First-principles data

Q: What does ωB97M-V//ωB97X-D3(BJ) give for the gas-phase dissociative ionization e⁻ + Mo(C2H4)(CO)3 → Mo(C2H4)(CO)2⁺ + CO + 2 e⁻ (remark: not checked against measurements; far from the other functionals; a ground state's spin is unsure)?
A: The thermochemical threshold energy at 0 K is 8.74 eV.

Task: estimate the GGA-PBEsol result for wurtzite AlN with substitutional Ti (4.17% of cations) and substitutional C (4.17% of anions) (zero pressure, one Al46Ti2C2N46 SQS) (remark: the same calculation in r2SCAN+rVV10 missed its lab check).
Answer: optical permittivity perpendicular to c 4.78 and optical permittivity along c 5.18

Task: estimate the r²SCAN result for tetragonal TaNi3 (cell and coordinates from the r²SCAN meta-GGA).
Answer: mean Fermi velocity 5.13 ×10⁵ m/s

Q: What does rev-vdW-DF2//r2SCAN+rVV10 give for the reaction SiH2CH3* + H* → SiH2* + CH4(g) (elimination from an adsorbed fragment; the group's CH3 leaves with the other site's H) at neighbouring atoms of two dimers in one row (Ge-SiH2CH3 and Ge-H) on otherwise H-covered Si(001) with a (2×1) reconstruction (surface supercell of 2.36 nm²) (remark: not checked against measurements)?
A: The activation barrier is 2.35 eV.

Task: estimate the HISS result for Re on Zr's site in monoclinic ZrO2 [P21/c] (net spin 0 μB at charge +3 and 1 μB at charge +2) (remark: such values missed their lab check).
Answer: relaxation energy (charge +3, from the geometry of charge +2) 0.95 eV, Huang Rhys factor (charge +3, from the geometry of charge +2) 18, effective phonon energy (charge +3, along the +3/+2 configuration coordinate) 45 meV, relaxation energy (charge +2, from the geometry of charge +3) 1.03 eV, Huang Rhys factor (charge +2, from the geometry of charge +3) 20 and effective phonon energy (charge +2, along the +3/+2 configuration coordinate) 45 meV

Task: estimate the scalar-relativistic r2SCAN result for a free pair of neutral helium and yttrium atoms (lowest state identified, spin-unrestricted SCF).
Answer: expectation value of S² (0.3 Å apart) 3.77, expectation value of S² (0.35 Å apart) 3.77, expectation value of S² (0.4 Å apart) 3.77, expectation value of S² (0.45 Å apart) 3.77, expectation value of S² (0.5 Å apart) 3.77 and expectation value of S² (0.6 Å apart) 3.76

Task: estimate the optB88-vdW//rev-vdW-DF2 result for the ligand-loss step on N/Ti-terminated TiN(100) (Ti(CH3CH(CH3)O)(NH2)* → Ti(NH2)* + CH3CH(CH3)O*) (remark: this method puts whole depositions too far uphill).
Answer: reaction energy (each species adsorbed separately) 1.79 eV

Q: What does rev-vdW-DF2//r2SCAN+rVV10 give for an inhibitor layer of aniline (bound by aniline → C6H6N* + H*, opening a bond of the surface) on methylated amorphous SiO2 with 2.8 × 10¹⁴ Si-CH3/cm² and 1.4 × 10¹⁴ OH/cm² (SiOCH model) (supercell area of 1.45 nm²) (remark: r2SCAN+rVV10 missed its lab check on layers' densities and losses; one patch of a glass that a learned potential made; sensitive to the site; the slab may have a lower form; this layer may not form)?
A: The saturation coverage (until sites run out or further molecules gain over 0.8 eV less than the first) is 4.1 molecules per nm².

Q: What does r2SCAN+rVV10 give for the reaction Al-O + H2O → Al-OH + H-O of one molecule with one Al-O bond in HfAl2O5 glass (at a representative 1.75 Å Al–O bond, with the attacked Al coordinated by 4 O, and the leaving O by 1 Al and 2 Hf at 96° and 126° to that bond) (remark: a learned potential made the glass; other bonds change too; the attacked bond doesn't fully break; includes a lasting rearrangement of the glass)?
A: The zero-point correction to the transition-state energy (relative to the free gas and the empty glass) is -0.01 eV and the zero-point correction to the reaction energy (from the free gas and the empty glass) is 0.10 eV.

Task: estimate the r2SCAN ΔSCF on HSE06 geometries result for an O atom (bonded to 2 Si at 1.61 to 1.63 Å with an angle of 140°; 1.9 Å from the defect's centre; 0.3 Å into the amorphous SiO2 from the interface) at an O vacancy with added H (charge +1; 1.3 Å into the Si from the interface) in a stack of atomistic model 2 of SiO2 on the (001) surface of silicon (remark: atoms' shifts narrowly missed their lab check; one small model of the interface).
Answer: core-level O 1s binding-energy shift (relative to the same atom without the defect) 0.68 eV

Q: What does scalar-relativistic r2SCAN give for a free pair of neutral oxygen and technetium atoms (lowest-lying state found, rV(r)/(Z_1Z_2) in atomic units) (remark: not checked against measurements; r2SCAN's free Tc atom has a configuration that isn't the lowest in CCSD(T))?
A: The screening function (0.8 Å apart) is 0.0183, the screening function (0.9 Å apart) is 0.0111, the screening function (1 Å apart) is 0.00656, the screening function (1.1 Å apart) is 0.00354, the screening function (1.2 Å apart) is 0.00151 and the screening function (1.3 Å apart) is 0.000156.

Q: What does HSE06+D3(BJ) give for an O vacancy with added 2 H near the interface of amorphous HfO2 on monolayer WSe2 (distance from interface 1 into the amorphous HfO2: 2.0 Å) (remark: one site in one model; the defect moves or rebonds away from this site; includes a wider rearrangement of the stack; a lower structure may be missing; not checked against measurements)?
A: The binding energy (positive if bound) relative to 2 separate atoms of interstitial H 5.3 Å into the amorphous HfO2 (Fermi level at mid-gap of monolayer WSe2) is 0.82 eV and the binding energy (positive if bound) relative to 2 separate atoms of interstitial H 5.3 Å into the amorphous HfO2 (Fermi level at the CBM of monolayer WSe2) is 2.88 eV.

Task: estimate the harmonic transition-state theory on rev-vdW-DF2 result for the reaction Sc(Me-amd)3* → Sc(CH3NC(CH3)NCH2)(Me-amd)2* + H* on Al/Sc-terminated Al3Sc(111) (Me-amd: N,N'-dimethylacetamidinate) (remark: this method missed its lab check on barriers).
Answer: log10 of the forward rate constant in s⁻¹ (200 °C) 5.3, log10 of the forward rate constant in s⁻¹ (300 °C) 6.7, log10 of the forward rate constant in s⁻¹ (400 °C) 7.7, log10 of the backward rate constant in s⁻¹ (300 °C, per site at unit coverages) 4.2 and log10 of the reaction probability per collision from the gas (300 °C) 0.0

Q: What does r²SCAN give for a B_O center in beta-gallium oxide [#12] (at the 4i position with 3 Ga nearest neighbours at 1.91 Å on average) (remark: this charge state isn't settled)?
A: The distance from the B atom to its nearest neighbour, O (charge +5) is 1.47 Å, the displacement of the B atom from the lattice site (charge +5) is 3.45 Å, the distance from the B atom to its nearest neighbour, O (charge +3) is 1.47 Å, the displacement of the B atom from the lattice site (charge +3) is 1.79 Å, the distance from the B atom to its nearest neighbour, O (charge +2) is 1.44 Å and the displacement of the B atom from the lattice site (charge +2) is 2.09 Å.

Task: estimate the r2SCAN+rVV10//rev-vdW-DF2 result for gaseous RhF5 in the saturated vapor over solid Rh4F20 (molecular solid, space group: P21/c, formula units per primitive cell: 2) (remark: the same calculation in rev-vdW-DF2 missed its lab check on differences between like compounds; melting and decomposition are ignored; the crystal's vibrations may need more k-points; a free molecule has an imaginary mode; a free molecule's electronic state is unsure).
Answer: mole fraction (at the temperature where the vapor pressure is 1 Torr) 3.7e-05

Q: What does r2SCAN+rVV10//rev-vdW-DF2 give for H scission step AlH3(N(CH3)3)* → AlH2(N(CH3)3)* + H* on the Al termination of Al3Ti(110) (remark: the same calculation in rev-vdW-DF2 missed its lab check)?
A: The activation barrier from the adsorbed reactant is 0.06 eV and the energy of the transition state relative to the gas-phase reactant is -1.62 eV.

Q: What does r2SCAN+rVV10 give for Al- and Ta-codoped o-Hf0.5Zr0.5O2 (Pca2₁), Al at 3.12% and Ta at 3.12% of the cation sublattice (zero stress, single Hf15Zr15AlTaO64 SQS cell, homogeneous polarization switching with polar and spacer layers interchanged) (remark: another path to the same state is lower)?
A: The volume per cation site (at the transition state) is 35.38 Å³ and the calculated band gap (at the transition state) is 4.6 eV.

Task: estimate the scalar-relativistic MP2 result for a free pair of neutral carbon and tungsten atoms (lowest state found, referenced to the free atoms) (remark: not checked against measurements).
Answer: interaction energy (0.5 Å apart) 671.9 eV, interaction energy (0.6 Å apart) 372.8 eV and interaction energy (0.7 Å apart) 212.6 eV

Task: estimate the r2SCAN+rVV10 result for 1-hexene adsorbed on a-Al2O3 slab with 7.2 surface OH per nm² (supercell area of 1.11 nm²) (remark: one patch of a glass that a learned potential made; the slab has a lower form).
Answer: change in the cell's dipole moment on adsorption (positive if its positive end points outward) 0.07 e Å, zero-point correction to the adsorption energy 0.02 eV and harmonic entropy of adsorption (250 °C, 1 bar) -166 J/(mol K)

Q: What does HSE give for La-doped wurtzite GaN with La on 8.33% of cation sites (zero pressure, one Ga44La4N48 SQS) (remark: not checked against measurements)?
A: The lattice constant a is 3.257 Å and the lattice constant c is 5.252 Å.

Task: estimate the scalar-relativistic LDA result for an isolated pair of neutral Lu and Tl atoms (lowest electronic state found, classical scattering by the repulsive part of the potential, by centre-of-mass energy) (remark: not checked against measurements).
Answer: momentum-transfer cross section (at 100 eV) 5.72 Å², momentum-transfer cross section (at 300 eV) 3.73 Å², momentum-transfer cross section (at 1000 eV) 2.21 Å² and momentum-transfer cross section (at 3000 eV) 1.30 Å²

Q: What does CCSD(T)//PBE0-D3(BJ) give for the gas-phase reaction PdCp(allyl) + H2 → Pd(allyl)H + CpH (remark: not checked against measurements; the saddle lies below the separated products; oxidative addition wasn't searched)?
A: The activation enthalpy at 298 K (one step, from separated reactants) is 112.9 kJ/mol.

Task: estimate the r²SCAN result for shear displacement by [100] across the (001) plane in hafnium disilicide (HfSi2) [#63] (1.82 Å gap between the atomic planes sheared past each other, b as the long axis and c as the short axis) (remark: not checked against measurements).
Answer: unstable stacking fault energy (relaxed only along the normal) 1859 mJ/m², fraction of the slip at the energy's maximum (relaxed only along the normal) 0.5 and greatest restoring stress (relaxed only along the normal) 22.17 GPa

Q: What does HISS give for a Ti_Si center in beta-silicon nitride (N↑ − N↓ equivalent to 1 μB at q = -1 and 2 μB at q = -2) (remark: this method missed its lab check)?
A: The transition level above valence band (-1/-2) is 5.88 eV and the transition level below conduction band (-1/-2) is 0.74 eV.

Task: estimate the RPBE ΔSCF on r2SCAN+rVV10 geometries result for an S atom (bonded to 2 C, and to Rh of the surface) of intact adsorbed thiophene on bare Rh(111) (coverage 1.01 per nm²) (remark: not checked against measurements; at best metastable, as a reacted form is lower).
Answer: core-level S 2p3/2 binding-energy shift (relative to S bonded to 2 C in gaseous thiophene, after adding the adsorbate-free surface's work function) -1.22 eV

Q: What does rev-vdW-DF2//r2SCAN+rVV10 give for the reaction EtI → C2H4I* + H* (by C-H scission; EtI = iodoethane) on bare Cu(111) (0.88 nm² cell) (remark: not checked against measurements)?
A: The reaction energy (from the separated reactants to the adsorbed products, with the surface annealed) is 0.07 eV.

Q: What does rev-vdW-DF2 give for CH2C adsorbed on O-precovered Ir(111) with 3.9 O atoms per nm² (A = 1.03 nm²)?
A: The shortest bond from adsorbate C to surface Ir is 1.99 Å, the C-C bond length within the adsorbate is 1.41 Å and the C-H bond length within the adsorbate is 1.09 Å.

Q: What does ωB97M-V//ωB97X-D3(BJ) give for the gas-phase dissociative ionization e⁻ + GeMe(NH2) → GeMe + NH2⁺ + 2 e⁻ (remark: not checked against measurements)?
A: The thermochemical threshold energy at 0 K is 14.87 eV.

Task: estimate the rev-vdW-DF2 result for HCOO(ads) on Ru(10-15).
Answer: net Bader charge on the adsorbate -0.59 e, work function change on adsorption (one adsorbate per 1.35 nm²) -0.15 eV and highest harmonic wavenumber of the adsorbate 2970 cm-1

Q: What does r²SCAN give for vacant O site near the boundary between non-crystalline HfO2 and non-crystalline InGaZn4O7 (0.9 Å into the amorphous InGaZn4O7 from interface 2, total charge 0, reaction: the O vacancy + H2 → 2 H on its cations) (remark: one path at one site in one model; more than one step, with one saddle converged; not checked against measurements)?
A: The energy of the transition state relative to the neutral site alone and H2 in the gas is 1.03 eV.

Task: estimate the r²SCAN result for Ni on Ga's site in zinc-blende GaAs [F-43m] (net spin 2 μB at charge -1 and 1 μB at charge -2) (remark: one charge would lose its carrier to a band; from an extrapolated curve; such barriers missed their lab check, and real ones can be far lower).
Answer: classical capture barrier from the configuration-coordinate curves (hole capture at charge -2) 1.69 eV

Task: estimate the ωB97M(2) with measured sublimation enthalpies and rev-vdW-DF2's formation energy of the solid result for the reaction 5 Al(C2H5)3(g) + 2 Ni(CH2CHCH2)2(g) → Ni2Al3(s) + 2 Al(CH2CHCH2)(C2H5)2(g) + 11 C2H4(g) + 3 C2H2(g) + 15/2 H2(g) (remark: the same calculation in ωB97M-V missed its lab check).
Answer: reaction enthalpy at 298 K 12.85 eV